Calculated properties

With harmonic transition-state theory on r2SCAN+rVV10//rev-vdW-DF2, we obtain for the reaction Ru(cymene)(chd)* → Ru(chd)* + cymene* on Ru(10-15) precovered with 5.9 CO per nm² (1.69 nm² cell, chd: 1,3-cyclohexadiene, cymene: p-cymene) (remark: the same calculation in rev-vdW-DF2 missed its lab check on clean surfaces' barriers; an adsorbate's ring lies on the surface, and has nearly left its metal; the barrier may be too high, as the path starts above the reactants' lowest state; only an estimate, as no saddle converged; may be too fast, as any rise to the separated fragments isn't counted) a log10 kf(200 °C) in s⁻¹ of -2.8, a log10 kf(300 °C) in s⁻¹ of 0.1 and a log10 kf(400 °C) in s⁻¹ of 2.1.
Calculations on Re on Ge's site in Ge4Se3S (space group P-1) (an ordered alloy, on the 2i site with 1 S + 2 Se neighbours at a mean 2.53 Å) with r2SCAN+rVV10 with HSE06 band edges yield a most positive stable charge state of 1 e and a minimum stable charge state of -1 e.
With rev-vdW-DF2//r2SCAN+rVV10, we obtain for the reaction F* + H* → HF(g) (recombinative desorption) at facing atoms of two dimer rows (Si-F and Ge-H) on otherwise passivated Si(001)-(2×1):H surface (2.36 nm² cell) (remark: not checked against measurements; a state with two lone dangling bonds may have a lower, spin-polarized form) a ΔE_rxn (to separated products) of 2.96 eV, a ΔEr to the adsorbed state, before desorption of 2.55 eV and a desorption energy of the gas-phase product of 0.41 eV.
With r²SCAN, we obtain for an In atom (neighbours O at 2.15, 2.17, 2.19, 2.40 and 2.59 Å; H at 1.71 Å; nearest metal Zn at 3.00 Å; 1.71 Å from the defect) at an O vacancy holding one H (charge -1; as H on metal; the missing O was bonded to 1 In and 2 Ga; nearest metals Ga at 1.7 Å, Ga at 1.8 Å, In at 2.4 Å, Zn at 2.8 Å and Zn at 3.2 Å) in a-InGaZnO4 (remark: not checked against measurements; a learned potential made the glass; metals trap two of the electrons, and in HSE06 such forms are almost never as stable as charge +1; without the cell's charged background, about 0.2 eV higher per unit of positive charge; with the core hole its sign may differ) an initial-state indium 1s core-electron binding energy minus its mean value in the film without defects of -0.06 eV and an In 1s BE shift (initial state only, same atom, defective minus pristine) of -0.09 eV.
Calculations on a gain peak (mostly the umbrella of CH3 bonded to Si; the lower in wavenumber of 2 such) in the infrared difference spectrum (after less before, reacting groups only, field normal to the surface, 20 cm-1 line width) of the step SiMe3(NMe2) → SiMe3* + NMe2* on bare InP(110) (1.5 nm² cell) with r2SCAN+rVV10 (remark: not checked against measurements; the product may have lower forms) yield an IR intensity increase ΔI per cell, as one line of the same peak height of 3.3 km/mol.
With optB88-vdW//rev-vdW-DF2, we obtain for IrCl(CO)3 adsorbed on Si-terminated IrSi(011) (axes b < a < c) precovered with 7.6 Si per nm² (1.57 nm² cell) (remark: the same calculation in rev-vdW-DF2 missed its lab check on clean surfaces; an adsorbed state may be short-lived; it may split as it lands) an Ead (negative = bound) of -2.93 eV and an adsorption energy relative to that on the clean surface (positive = destabilized) of -0.05 eV.
With LAK on r2SCAN geometries, we obtain for an O atom (bonded to 3 Ga; 3.66 Å from the defect) at an O vacancy holding one H (charge -1; as H on metal; the missing O was bonded to 1 In, 1 Ga and 1 Zn; nearest metals Ga at 1.6 Å, Zn at 1.7 Å, In at 2.5 Å, Zn at 3.2 Å and Ga at 3.2 Å) in amorphous InGaZnO_x (In/Ga/Zn molar ratio 1/2/1) (remark: such values missed their lab check; a learned potential made the glass; metals trap two of the electrons, and in HSE06 such forms are almost never as stable as charge +1) a ¹⁷O quadrupole coupling C_Q (eQV_zz/h) of 5.08 MHz.
With r²SCAN, we obtain for a Zn atom (bonded to 4 O at 1.87 to 2.21 Å) in amorphous Ga-Zn oxide (Ga:Zn = 1:1) (defect-free, quenched sample 7) (remark: such values missed their lab check; a learned potential made the glass) a C_Q (e²qQ/h) of ⁶⁷Zn of 33.7 MHz and an EFG tensor asymmetry of 0.30.
With HSE, we obtain for a complex of an Y atom occupying a Zr lattice site and a F atom occupying an O lattice site in zircon (ZrSiO4) (charge +1, spin 1/2, about C1 symmetry, nucleus: O with 1 Si at 1.67 Å, 1 Zr at 2.20 Å and 1 Y at 2.62 Å, with the most spin) a net p-electron spin within the atom's projector augmented-wave sphere of 0.475 electrons.
With r2SCAN+rVV10, we obtain for one Br guest atom on free-standing monolayer 1H-WSe2 with a top-and-bottom pair of V_Se (closest possible) (at the transition state for passing through) (remark: bonds of the sheet break open; new bonds form within the sheet; an electronic state is unsure) a highest harmonic vibrational frequency of the guest (sheet fixed) of 283 cm⁻¹ and a 2nd highest harmonic wavenumber of the guest with the sheet frozen of 210 cm⁻¹.
With r2SCAN+rVV10, we obtain for EtOH adsorbed on Si(111), with one F on each top Si atom (coverage 0.87 per nm², intact) (remark: an idealized termination) a minimum H-bond length, adsorbate O-H···F (H···acceptor distance) of 1.87 Å and a largest C-O bond length change upon adsorption of 0.017 Å.
Calculations on an O atom (bonded to 3 In and 1 Ga; 3.73 Å from the defect) at interstitial H (charge -1; as a hydroxyl; nearest metals Ga at 2.4 Å, Ga at 2.6 Å, Ga at 2.6 Å, In at 2.7 Å and In at 3.4 Å) in In-Ga-O in the amorphous phase (In:Ga at. ratio 1:1) with HSE06 on r2SCAN geometries (remark: such values missed their lab check; a learned potential made the glass; metals trap two of the electrons, and in HSE06 such forms are almost never as stable as charge +1) yield a ¹⁷O quadrupole coupling C_Q (eQV_zz/h) of -2.21 MHz.
Calculations on a complex of a Zr atom occupying a Si lattice site and a F atom occupying an O lattice site in alpha-quartz SiO2 (charge 0, spin 1/2, about C1 symmetry, nucleus: O with 2 Si at 1.62 Å, 3.32 Å from the atom with the most spin) with HSE (remark: this charge is never the stable one) yield a net p-electron spin within the atom's projector augmented-wave sphere of 0.004 electrons.
With r2SCAN+rVV10//rev-vdW-DF2, we obtain for the Cl adatom on N-precovered, Si-terminated Mo3Si(110) (11.8 N/nm²) (1.35 nm² cell) (remark: the same calculation in rev-vdW-DF2 missed its lab check on clean surfaces; the surface itself rearranges; the layer rearranges into a higher form than its reference, and a lower one may exist; the layer has a lower arrangement that the search missed; may include a further rebuilding of the surface) an Ead (negative = bound) of -4.65 eV and an adsorption energy relative to that on the clean surface (positive = destabilized) of -1.30 eV.
Calculations on a Be atom occupying a Ga lattice site in ordered Ga0.875Al0.125As (space group F-43m, No. 216) (an ordered alloy, on the 4a site with 4 As neighbours at a mean 2.46 Å) with r2SCAN with HSE06 band edges (remark: this method missed its lab check) yield a most positive stable charge state of 0.00 e and a minimum stable charge state of -1 e.
With r²SCAN, we obtain for a Sb atom occupying a Ga lattice site in β-Ga2O3 (on the Ga site with 6 O neighbours at a mean 2.00 Å, net spin 1 μB at charge +1 and 0 μB at charge 0) (remark: one charge is never the lowest (negative U); the host also self-traps holes; such barriers missed their lab check, and real ones can be far lower) a hole capture barrier Eb (classical, CCD, initial charge state q = 0) of 0.51 eV.
With HSE, we obtain for a Ru atom occupying an In lattice site in c-In2O3 (charge +1, spin 1, on the In site with 6 O at a mean 2.18 Å, about Ci symmetry, nucleus: In with 6 O at 2.12 to 2.22 Å, 3.83 Å from the atom with the most spin, mean of 2 alike) a ¹¹⁵In nuclear quadrupole coupling constant of -121 MHz, an asymmetry parameter of the electric-field-gradient (EFG) tensor of 0.63 and a Voronoi spin population of the atom of 0.001 electrons.
Calculations on a metal-ferroelectric-metal stack of (111)-oriented Pca2_1 HfO2 and V(111) electrodes at zero bias (6 cation planes thick, bcc V strained to fit the film, abrupt single-domain model, polarization counted from cubic fluorite) with r2SCAN+rVV10 (remark: the same calculation in HSE06 missed its lab check; an electrode reconstructed) yield an electron injection barrier at the electrode from which the polarization points away of 1.27 eV, a φBn at the interface where P points from the film into the electrode of 1.45 eV, a hole SBH at the interface on the tail side of the polarization vector of 3.67 eV and a Φp (P pointing toward the interface) of 3.49 eV.
With GGA-PBEsol, we obtain for a supported Ta_5 cluster on a single layer of MoSe2 (unreacted with the surface) (remark: the same calculation in r2SCAN+rVV10 missed its lab check; a larger cell may hold a lower, longer shape; rests on an intact structure that is metastable against reacting with the surface; the flat form isn't level) a relative energy of the upright or heaped isomer with respect to the flat-lying isomer of -1.93 eV.
Calculations on Sb on S's site in Ge4SeS3 (space group P-1) (an ordered alloy, on the 2i site with 3 Ge neighbours at a mean 2.44 Å) with DD-RSH-CAM (remark: a further charge may be stable; this method missed its lab check) yield a minimum stable charge state of -1 e.
With PBEsol at r2SCAN's lattice, we obtain for C on O's site next to Ga on Zr's site in monoclinic ZrO2 (space group P21/c) (charge +1, at a 3-fold site of O, C1 symmetry, local vibrational mode: the highest of 2) (remark: its lab check passed, but had no case like this; the structure may be metastable in r2SCAN) a harmonic frequency ω of 1004 cm⁻¹.
Calculations on an In atom (bonded to 5 O; 3.92 Å from the defect) at an O vacancy holding two H (charge +2; as one H on metal and a hydroxyl; the missing O was bonded to 1 In and 2 Ga; nearest metals Ga at 1.9 Å, Ga at 2.2 Å, In at 2.8 Å, In at 3.4 Å and In at 3.5 Å) in amorphous InGaZnO_x (In/Ga/Zn molar ratio 3/1/1) with HSE06 on r2SCAN geometries (remark: such values missed their lab check, which had only other elements; a learned potential made the glass; the sign means little, as η is near 1) yield a ¹¹⁵In NQCC (C_Q) of 245 MHz.
With G0W0@r2SCAN + r2SCAN+rVV10 relaxation energies, we obtain for a Si atom occupying a Mg lattice site in ordered Mg0.75Cd0.25Te (space group P-43m, No. 215) (an ordered alloy) (remark: spin-orbit coupling matters here, and is left out; a charge may not be stable; the host's gap may be too narrow; not converged with the cell's size; not checked against measurements) a charge-state transition level (0/1−) referenced to the VBM of 3.21 eV.
Calculations on the gas-phase dissociation Se(OH)(OtBu)⁺ → Se(OH)⁺ + OtBu with ωB97M-V//ωB97X-D3(BJ) (remark: not checked against measurements) yield a 0 K dissociation energy of 3.53 eV.
With ωB97M-V//r2SCAN+rVV10, we obtain for the ligand transfer F* + AlCl(CH3)2 → Cl* + AlF(CH3)2, which hands Cl to a top Zr atom (originally bonded to 6 F) on a-ZrF4 (1.39 nm² cell) (remark: r2SCAN+rVV10 missed its lab check on barriers; a higher saddle may lie on the way; a lower path may exist; a more strongly bound state lies off this path; one site of one small amorphous model) an effective activation energy Ea,eff (largest uphill climb from any state to a later one, desorption included) of 1.66 eV.
With HSE06+rVV10 on r2SCAN+rVV10 geometries, we obtain for individual Nb atom on a free-standing 1H-MoTe2 monolayer in which O occupies one Te site of the upper Te plane (remark: not checked against measurements; the top is a crossing of two electronic states; a trap on the path costs more to leave; from below, a trap on the path costs more to leave; assumes that the spin changes freely) a through-layer migration barrier for an atom landing on the upper face, relative to its landing site of 1.84 eV and an activation energy for passing through the sheet from below, starting from the landing site of 0.27 eV.
Calculations on the reaction C=C + HCl → C(Cl)-CH of one molecule with one C=C bond in hydrogenated amorphous carbon (a-C:H) with 36% H (modelled as C96H54) (at one 1.34 Å bond picked for a low transition state, with the attacked C bonded to 3 C, and the double bond's other C to 1 H and 2 C at angles of 110° and 126° to the bond, with the molecule beside it, before it reacts) with r2SCAN+rVV10 (remark: the glass is a bond-switching model) yield an atoms-in-molecules (AIM) charge on the C undergoing attack of -0.17 e, a Bader charge on the other C of the double bond of 0.01 e, a QTAIM charge of the molecule's Cl atom of -0.41 e and a transferred-H Bader charge of 0.34 e.
With harmonic transition-state theory on RPBE//rev-vdW-DF2, we obtain for *Si2H6 + *Cl → *SiH3SiH2 + *HCl on the mixed Si/Ti-terminated Ti5Si3(0001) surface (remark: the program warned about an electronic state; a much lower path may exist) a log10 of the forward rate constant in site⁻¹ s⁻¹ at 200 °C and unit coverages of -19.4, a log10 of the forward rate constant in site⁻¹ s⁻¹ at 300 °C and unit coverages of -13.6, a log10 of the forward rate constant in site⁻¹ s⁻¹ at 400 °C and unit coverages of -9.5 and a log10 of the reverse rate constant in s⁻¹ at 300 °C, per site at unit coverages of 5.2.
With RPBE, we obtain for a single ruthenium adatom at the B-type step edge, with its triangular microfacet, on gold (111) (remark: the same calculation in r2SCAN+rVV10 missed its lab check on barriers; a lower site may have been missed; the adatom is metastable, as it's lower once it enters or rearranges the surface) an Ea for hopping on the upper terrace of 0.145 eV, an energy barrier for hops parallel to the step, at its lower edge of 0.507 eV, a barrier for adatom descent by rolling over the step edge, from the upper-edge site of 0.311 eV, an excess energy of the hop-down transition state over the terrace-hop transition state of 0.128 eV, an interlayer diffusion barrier by the exchange (push-out) mechanism, from the upper step edge of 0.008 eV and an Ehrlich–Schwöbel barrier via atomic exchange (saddle-point energy at the step minus that on the terrace) of -0.174 eV.
With HSE, we obtain for a complex of a Ga atom occupying a Hf lattice site and a C atom occupying an O lattice site in ordered Hf0.5Zr0.5O2 (space group Pc, No. 7) (an ordered alloy, in its lowest form at each charge) (remark: not checked against measurements) a lowest principal value of the force dipole tensor at defect charge q = +3, Fermi level at the top of the valence band (positive when it dilates the crystal) of 0.5 eV, a middle eigenvalue of the elastic dipole tensor, charge state +3, EF at the valence band maximum (positive for lattice expansion) of 7.1 eV and a P1 in the +3 charge state for EF = Ev (elastic dipole principal values ordered P1 ≥ P2 ≥ P3, positive for dilatation of the crystal) of 23.5 eV.
Calculations on the reaction ZrCpCl3(g) + 23/3 SiH2Cl2(g) → ZrSi2(s) + 17/3 SiCl2(g) + 5/2 C2H4(g) + 5/3 H2(g) + 7 HCl(g) with r2SCAN+rVV10//rev-vdW-DF2 (remark: this method missed its lab check, putting depositions too far uphill) yield a ZPE-uncorrected reaction energy (electronic energies only) of 16.60 eV, a free energy change of the reaction at 200 °C, 1 bar of each gas of 10.86 eV, a free energy change of the reaction at 300 °C, 1 bar of each gas of 9.71 eV and a free energy change of the reaction at 400 °C, 1 bar of each gas of 8.57 eV.
Calculations on an Au atom occupying a Hf lattice site in CdI2-type HfS2 with HSE (remark: this charge state isn't settled) yield a d_min(Au–S), q = +1 of 2.44 Å, a Δr(Au) from the lattice site, q = +1 of 0.01 Å, a d_min(Au–S), q = 0 of 2.42 Å, a Δr(Au) from the lattice site, q = 0 of 0.00 Å, a d_min(Au–S), q = -1 of 2.40 Å and a Δr(Au) from the lattice site, q = -1 of 0.00 Å.